First-principles data

When Si3Sb4 [Fd-3m] is calculated with SevenNet-0 (machine-learned potential) (remark: without LO-TO splitting), the highest zone-center phonon is 278 cm-1.

When Sc3V3Bi2 [Amm2] is calculated with PET-OMat-S (machine-learned potential) (remark: without LO-TO splitting), the highest zone-center phonon is 255 cm-1.

When B2 NbRu is calculated with PET-MAD-S 1.6 (machine-learned potential) (remark: without LO-TO splitting), the highest zone-center phonon is 177 cm-1.

When AgIn [P-6m2] (+2.25% strain along [11-20], no Poisson relaxation) is calculated with GGA-PBE (remark: without LO-TO splitting), the highest zone-center phonon is 134 cm-1.

We ran r²SCAN on Al2NP [P3m1] (+2% biaxial strain in the (0001) plane) (remark: without LO-TO splitting) and found that its highest zone-center phonon is 663 cm-1.

We ran PBE+D3 on AgBa2Sb [Fm-3m] (biaxially strained by +3% in the (001) plane) (remark: doubtful; without LO-TO splitting) and found that its highest zone-center phonon is 107 cm-1.

We ran GGA-PBE on Al2IrRh [P4/mmm] (remark: without LO-TO splitting) and found that its highest zone-center phonon is 329 cm-1.

We ran PBE+D3(BJ) on GaInS2 [P-3m1] (at the lattice parameters of InGaSe2) (remark: without LO-TO splitting) and found that its highest zone-center phonon is 290 cm-1.

When Mg2Sb [I4/mmm] is calculated with GGA-PBEsol (remark: without LO-TO splitting), the highest zone-center phonon is 261 cm-1.

When Cd6S3SeTe2 [P3m1] is calculated with PET-MAD-S 1.6 (machine-learned potential) (remark: without LO-TO splitting), the highest zone-center phonon is 289 cm-1.

When a nanosheet of boron nitride is calculated with LDA (remark: without LO-TO splitting), the highest zone-center phonon is 1396 cm-1.

We ran MACE-MPA-0 (machine-learned potential) on CoPtSi [F-43m] (remark: without LO-TO splitting) and found that its highest zone-center phonon is 235 cm-1.

When MnV [Pm-3m] (biaxially strained by -3% in the (001) plane) is calculated with GGA-PBEsol (remark: without LO-TO splitting), the highest zone-center phonon is 280 cm-1.

When YAlO3 [Imma] is calculated with SevenNet-0 (machine-learned potential) (remark: without LO-TO splitting), the highest zone-center phonon is 735 cm-1.

When Au6BrClCr2O8 [P4mm] is calculated with PET-OMat-S (machine-learned potential) (remark: doubtful: it relaxed to a cell whose proportions differ from the given one's by over 8%; without LO-TO splitting), the highest zone-center phonon is 848 cm-1.

We ran SevenNet-0 (machine-learned potential) on AlCu2GaO4 [P-3m1] (remark: without LO-TO splitting) and found that its highest zone-center phonon is 751 cm-1.